DFT results

Bi2WO6 (space group Aea2, #41) (against: GaAs) was studied in G0W0@r2SCAN, where its calculated band gap by G0W0 equals 3.43 eV.